Calculated properties

HSE predicts that Cl_O in free-standing monolayer BiOCl (remark: the same atoms are lower as another defect; not checked against measurements) has a formation energy when neutral (from Cl2 gas and O2 gas) of 3.30 eV.